Computed values

* Y6Ir2In [#71]: r2SCAN electron occupation of the 4d subshell per yttrium atom 2.0, mean energy of the filled yttrium 4d states measured from the Fermi level -1.76 eV, electron occupation of the 5d subshell per iridium atom 8.1, mean energy of the filled iridium 5d states measured from the Fermi level -2.76 eV, electron occupation of the 5s subshell per indium atom 1.2, mean energy of the filled indium 5s states measured from the Fermi level -5.67 eV
* TlMgPuCl6 [#163]: r2SCAN+rVV10 Mg–Cl nearest-neighbor distance 2.51 angstrom, Pu–Cl nearest-neighbor distance 2.73 angstrom, Tl–Cl nearest-neighbor distance 3.15 angstrom
* CaMg2AsP [#156]: r2SCAN m_e* (DOS) 1.6 m_0, N_c at 300 K 5.3e+19 cm^-3, ΔE to next CB 1.20 eV, m_h 0.52 m_0, m_dh* 0.67 m_0, effective density of states in the valence band at 300 K 1.4e+19 cm^-3
* NaTlCuCl6 [#5]: HSE06 calculated electronic band gap 2.98 eV